tetragonal Ca₂Cu₄Sn₃Ge (P4̄m2) | r2SCAN | density 6.30 g/cm³
SrCuAgSn2 (I-4m2) | r2SCAN | density 6.82 g/cm³
Ba2LaTeO6 (C2/m) | r2SCAN | density 6.33 g/cm³
monoclinic Bi₄Ta₃O₁₄ (C2/c) | r2SCAN | density 9.04 g/cm³
monoclinic SnGe₄O₉ (C2) | r2SCAN (remark: elastically unstable) | density 5.13 g/cm³
L21 ScPt₂Sn | r2SCAN (remark: elastically unstable) | density 13 g/cm³
orthorhombic BaAg₂GaS₄ (I222) | r2SCAN | density 4.97 g/cm³
orthorhombic YSc₃Ir₂ (Pmc2₁) | r2SCAN | density 8.04 g/cm³